First-principles data

gas-phase abstraction Cu(P(CH3)3)(acac) + O → Cu(P(CH2)(CH3)2)(acac) + OH, acac: acetylacetonate / ωB97X-D3(BJ) / bond length r(C–H) (reactant 1, reacting bond) 1.10 Å / Mayer bond order (MBO) of the reactive C–H bond in the first reactant 0.94 / Hirshfeld atomic charge on copper in reactant 1 0.29 e / first-reactant Hirshfeld net charge on the reacting C -0.17 e
bare Ru(0001), band of the in-plane vibration of H bonded to three Ru (the lower in wavenumber of 2 such; 3 modes per cell) at the reacting site before the step SiH2* → SiH* + H* (earlier: SiH4 dissociates at its bond to H, then the fragment gives H to the face), 1.0 nm² cell / r²SCAN+rVV10 (remark: not checked against measurements; one H had left the Si atom beforehand, which the equation doesn't show) / out-of-plane IR intensity per cell 0.0 km/mol
monoclinic HfO₂ in P2₁/c, Ca_Hf, charge -1, spin 1/2, about C1 symmetry, nucleus: O with 2 Hf at 2.09 to 2.20 Å and 1 Ca at 2.28 Å, with the most spin / HSE (remark: this charge is never the stable one) / isotropic ¹⁷O HFCC -42.1 MHz / ¹⁷O anisotropic HFCC A_aniso (A∥ = A_iso + 2A_aniso) -124 MHz / quadrupolar coupling constant χ of oxygen-17 -15.1 MHz / asymmetry of the EFG tensor 0.14 / Voronoi spin population of the atom 0.843 electrons / atomic s spin population ρs (PAW sphere) 0.011 electrons
reaction Co(iPr-amd)2(g) + 2 SiH4(g) → CoSi2(s) + 4 CH3CCH(g) + 2 CH3CN(g) + 10 H2(g) + N2(g), iPr-amd: N,N'-diisopropylacetamidinate / RPBE//rev-vdW-DF2 (remark: this method missed its lab check, putting depositions too far uphill) / E_elec(products) − E_elec(reactants) 8.76 eV / free energy change of the reaction at 200 °C, 1 bar of each gas -2.88 eV / free energy change of the reaction at 300 °C, 1 bar of each gas -4.88 eV / free energy change of the reaction at 400 °C, 1 bar of each gas -6.90 eV
LiF(100) facet, reaction Li(dmae)* → Li vacancy + Li(dmae)(g) (dmae = 2-dimethylaminoethoxide) at a top Li atom (originally bonded to 5 F), surface unit cell of 1.18 nm² / rev-vdW-DF2//r²SCAN+rVV10 (remark: not checked against measurements) / E_des of the etch product 3.41 eV
(0001) GaN capped with Al₂O₃, Al atom (bonded to 4 O at 1.73 to 1.82 Å; 4.1 Å from the defect's centre; 4.6 Å into the amorphous Al2O3 from the interface at the Ga face (0001) of GaN) at interstitial H (charge -1; 3.3 Å into the amorphous Al2O3 from the interface at the Ga face (0001) of GaN) in a stack / r²SCAN ΔSCF on HSE06 geometries (remark: atoms' shifts narrowly missed their lab check; one small model of the interface; the glass has partly ordered; includes a wider rearrangement of the stack; the frozen core made Al's shifts 12% off in test molecules) / EB(Al 2p, with defect) − EB(Al 2p, same atom without defect) 0.06 eV
gas-phase conversion of Ti(CH₃)Cl₃ to Ti(NH₂NH)(CH₃)Cl₂ via protonolysis by N₂H₄ with release of HCl / ωB97M-V//ωB97X-D3(BJ) / κ_Eck at 100 °C for the highest-lying TS 1 / κ_Eck at 200 °C for the highest-lying TS 1 / κ_Eck at 300 °C for the highest-lying TS 1 / κ_Eck at 400 °C for the highest-lying TS 1
hexagonal MoS₂ (2H, P63/mmc) with 6.25% O occupancy of the S site (2.3×10²¹ O atoms/cm³), bulk layered host at its undoped r2SCAN+rVV10 lattice constants, regularly spaced neutral dopants, without spin-orbit effects / r²SCAN on r²SCAN+rVV10 geometries (remark: not checked against measurements) / doping-induced valence band edge shift (aligned at the host cores) 0.079 eV / unfolded weight at the valence band edge Ev 92 % / VBM weight on O 5.4 % / CBM energy of the doped crystal relative to the pristine CBM, after alignment at the host cores 0.082 eV / spectral weight retained by the conduction band edge 94 % / O share of the CB edge 1.4 %
amorphous gallium-zinc oxide (2:1 Ga:Zn), O atom (bonded to 2 Ga and 1 Zn; 2.80 Å from the defect) at an O vacancy holding one H (charge +1; as H on metal; the missing O was bonded to 2 Ga and 1 Zn; nearest metals Ga at 2.1 Å, Zn at 2.4 Å, Ga at 2.5 Å, Ga at 2.6 Å and Zn at 3.2 Å) / HSE06 on r²SCAN geometries (remark: such values missed their lab check; a learned potential made the glass) / NQCC C_Q for ¹⁷O 6.01 MHz
Ga₂O₃ in the amorphous state, O atom (bonded to 3 Ga; 3.86 Å from the defect) at an O vacancy holding two H (charge 0; as two H on metals; the missing O was bonded to 3 Ga; nearest metals Ga at 1.7 Å, Ga at 2.1 Å, Ga at 2.9 Å, Ga at 3.2 Å and Ga at 3.5 Å) / r²SCAN (remark: not checked against measurements; a learned potential made the glass; with the core hole its sign may differ) / O 1s XPS binding energy shift (initial-state approximation) referenced to the mean of all O sites in the defect-free film 0.21 eV / initial-state contribution to the O 1s binding energy shift, referenced to the same atom with no defect present -0.27 eV
adsorbate-free Cu (111) facet, N atom (in C4H12N2Ti; bonded to 2 C and Ti; one of 2 alike) of the adsorbed product of the step Ti(NMe2)3* → Ti(NMe2)2* + NMe2* (earlier: Ti(NMe2)4 dissociates at its bond to NMe2), adsorbed at an areal density of 1.14/nm² / PBEsol ΔSCF on r²SCAN+rVV10 geometries (remark: not checked against measurements; the product may have lower forms; the hole is probably overscreened in this small cell) / N 1s BE shift vs. N bonded to 2 C and Ti in Ti(NMe2)4(g) (adsorbate-free surface WF added) 0.15 eV
amorphous In-Ga-Zn-O (In:Ga:Zn = 1:3:2), O atom (bonded to 1 In, 2 Ga and 1 Zn; to 1 In, 1 Ga and 1 Zn without the defect; 3.27 Å from the defect) at an O vacancy holding one H (charge +1; as H on metal; the missing O was bonded to 2 Ga and 1 Zn; nearest metals Ga at 1.8 Å, Zn at 2.0 Å, Ga at 2.8 Å, Zn at 3.3 Å and Ga at 3.5 Å) / LAK on r²SCAN geometries (remark: such values missed their lab check; a learned potential made the glass; includes a lasting rearrangement of the glass; the sign means little, as η is near 1) / NQCC C_Q for ¹⁷O 2.25 MHz